Calculated properties

Q: What does PBEsol give for the rhombohedral Sr2N(11-20) surface (R-3m) (5.7 Å film)?
A: The workfunction is 2.3 eV.

Q: What does r2SCAN+rVV10 give for the orthorhombic CoNi2Si6(100) surface (Immm) (5.7 Å film)?
A: The workfunction is 5.1 eV.

Q: What does LDA give for the (110) surface of B2 TiZn (Pm-3m) (13.1 Å film)?
A: The workfunction is 4.8 eV.

Q: What does PBE give for a 2D slab of orthorhombic TaVS5 (Pmm2) (2 layers) (remark: doubtful)?
A: The workfunction is 5.8 eV.

Q: What does PBEsol give for the (10-10) surface of hcp Cu (P63/mmc) (13.1 Å film)?
A: The workfunction is 4.8 eV.
Measurements on Cu (Fm-3m) find a work function of 4.6 eV (typical value).

Q: What does PBE give for a (100) film of TiIrO4 (about 10 Å thick ({110} on the underlying tetragonal axes))?
A: The workfunction is 5.8 eV.

Task: estimate the LAK result for the tetragonal ZrSnO4(001) surface (I4_1/amd) (5.2 Å film).
Answer: workfunction 6.4 eV

Q: What does LDA give for the (010) surface of WSiGe (Cmmm) (4.0 Å film)?
A: The workfunction is 4.7 eV.

Task: estimate the r²SCAN result for the orthorhombic Ag3Al(100) surface (Pmmn) (4.6 Å film) (remark: doubtful).
Answer: workfunction 4.3 eV

Task: estimate the optB88-vdW result for a film, in (010) orientation, of TiMo (about 12 Å thick ({110} on the underlying cubic axes)).
Answer: workfunction 4.2 eV

Q: What does PBEsol give for a film, in (0001) orientation, of AuAg3 (about 10 Å thick, with Mg for the outermost Ag)?
A: The workfunction is 4.2 eV.

Task: estimate the optB88-vdW result for a 2D slab of orthorhombic ordered W0.5Mo0.5Te2 (Pmn2_1) (2 layers).
Answer: workfunction 4.7 eV

Q: What does PBE give for the tetragonal AgAl(001) surface (I4_1/amd) (6.3 Å film)?
A: The workfunction is 4.4 eV.

Q: What does LDA give for a 2D slab of monoclinic ordered Nb0.5Ta0.5O2 (Cm) (1 layer)?
A: The workfunction is 7.3 eV.

Q: What does PBE give for the orthorhombic ZrNiSi2(100) surface (Pmn2_1) (7.7 Å film)?
A: The workfunction is 4.0 eV.

Task: estimate the PBEsol result for a film, in (001) orientation, of HfTa2C3 (about 10 Å thick ({110} on the underlying cubic axes), with Nb for the outermost Ta).
Answer: workfunction 4.1 eV

Q: What does PBE give for a film, in (10-10) orientation, of LiAg (about 8 Å thick, with Cd for the outermost Li)?
A: The workfunction is 4.1 eV.

Task: estimate the r²SCAN result for the (10-10) surface of SnGe (P63/mmc) (14.2 Å film).
Answer: workfunction 4.5 eV

Task: estimate the PBE result for the rhombohedral ordered In0.5Ga0.5Bi(11-20) surface (R-3m) (8.5 Å film).
Answer: workfunction 4.2 eV

Q: What does HSE06 give for a 2D slab of WSnS3Se (remark: doubtful: this k-mesh is coarse for a metal)?
A: The workfunction is 6.0 eV.

Task: estimate the PBE result for a 2D slab of NbWTe3Se (remark: doubtful).
Answer: workfunction 4.9 eV

Q: What does r²SCAN give for Bi replacing Ti in a sheet of Ti3SnS8 (1 in 9)?
A: The workfunction is 6.6 eV.

Task: estimate the PBEsol result for the (100) surface of Pd4S (P-421c) (5.1 Å film).
Answer: workfunction 5.1 eV

Task: estimate the r2SCAN+rVV10 result for the monoclinic PtNiGe2(010) surface (P2_1/m) (5.5 Å film).
Answer: workfunction 4.8 eV

Q: What does PBEsol give for the (11-20) surface of NbMoN2 (P-6m2) (4.4 Å film)?
A: The workfunction is 4.1 eV.

Task: estimate the LDA result for the marcasite FeTe2(010) surface (Pnnm) (9.1 Å film) (remark: doubtful).
Answer: workfunction 4.9 eV

Q: What does PBEsol give for the (100) surface of WSnO4 (Cmmm) (10.2 Å film)?
A: The workfunction is 5.2 eV.

Q: What does PBE give for the cubic PtNiSi(110) surface (F-43m) (3.9 Å film)?
A: The workfunction is 5.1 eV.

Q: What does LDA give for the trigonal NiAgIn(11-20) surface (P3m1) (8.9 Å film)?
A: The workfunction is 4.6 eV.

Task: estimate the PBE result for the trigonal SnSi2CGe2(11-20) surface (P3m1) (7.5 Å film) (remark: doubtful).
Answer: workfunction 4.4 eV

Q: What does revTPSS give for the tetragonal HfSiSe(100) surface (P4/nmm) (5.4 Å film)?
A: The workfunction is 4.5 eV.

Task: estimate the PBE result for the trigonal AuPdSn2(11-20) surface (P-3m1) (4.2 Å film).
Answer: workfunction 4.2 eV